Calculations on triclinic PuBr3F [P1] with r2SCAN+rVV10 yield an electron effective mass mn* (density of states) of 14 m₀, an effective DOS Nc (T = 300 K) of 1.3e+21 cm⁻³, an energy offset of the next same-spin conduction band of 0.04 eV, an energy offset to the CBM of the other spin channel of 1.20 eV, an effective hole mass of 3.1 m₀ and an effective hole mass for density of states calculations of 4.1 m₀.
Calculations on triclinic C7H5NO4 [P-1] with r2SCAN+rVV10 yield an electron effective mass mn* (density of states) of 3.4 m₀, an effective DOS Nc (T = 300 K) of 1.6e+20 cm⁻³, an energy difference between the first and second conduction bands of 0.03 eV, an effective hole mass of 3.5 m₀, an effective hole mass for density of states calculations of 5.2 m₀ and a valence-band effective DOS at room temperature of 3e+20 cm⁻³.
With r2SCAN+rVV10, we obtain for monoclinic C2H4Ba2F2O6S2 [P2_1/c] an electron effective mass mn* (density of states) of 1.0 m₀, an effective DOS Nc (T = 300 K) of 2.6e+19 cm⁻³, an energy difference between the first and second conduction bands of 0.46 eV, an effective hole mass of 9.8 m₀, an effective hole mass for density of states calculations of 12 m₀ and a valence-band effective DOS at room temperature of 1.1e+21 cm⁻³.
With r2SCAN+rVV10, we obtain for triclinic C17H14CoN2O4 [P-1] an electron effective mass mn* (density of states) of 2.5 m₀, an effective DOS Nc (T = 300 K) of 1e+20 cm⁻³, an energy offset of the next same-spin conduction band of 0.03 eV, an energy offset to the CBM of the other spin channel of 0.04 eV, an effective hole mass for density of states calculations of 12 m₀ and a valence-band effective DOS at room temperature of 1e+21 cm⁻³.
With r2SCAN meta-GGA, we obtain for rhombohedral AuInS2 [R-3m] an electron effective mass mn* (density of states) of 0.23 m₀, an effective DOS Nc (T = 300 K) of 2.7e+18 cm⁻³, an energy difference between the first and second conduction bands of 2.54 eV, an effective hole mass of 0.63 m₀, an effective hole mass for density of states calculations of 3.9 m₀ and a valence-band effective DOS at room temperature of 2e+20 cm⁻³.
With r2SCAN+rVV10, we obtain for trigonal CsLiSeCl6 [P312] an electron effective mass mn* (density of states) of 9.0 m₀, an effective DOS Nc (T = 300 K) of 6.7e+20 cm⁻³, an energy difference between the first and second conduction bands of 0.01 eV, an effective hole mass of 14 m₀, an effective hole mass for density of states calculations of 20 m₀ and a valence-band effective DOS at room temperature of 2.3e+21 cm⁻³.
With r2SCAN+rVV10, we obtain for triclinic C16H15ClN2O2S [P-1] an electron effective mass mn* (density of states) of 9.1 m₀, an effective DOS Nc (T = 300 K) of 6.9e+20 cm⁻³, an energy difference between the first and second conduction bands of 0.18 eV, an effective hole mass of 29 m₀, an effective hole mass for density of states calculations of 17 m₀ and a valence-band effective DOS at room temperature of 1.7e+21 cm⁻³.
Calculations on Ca2GdSbO6 [Pc] with r2SCAN meta-GGA yield an electron effective mass mn* (density of states) of 0.69 m₀, an effective DOS Nc (T = 300 K) of 1.4e+19 cm⁻³, an energy offset of the next same-spin conduction band of 0.11 eV, an energy offset to the CBM of the other spin channel of 0.11 eV, an effective hole mass of 5.4 m₀ and an effective hole mass for density of states calculations of 6.9 m₀.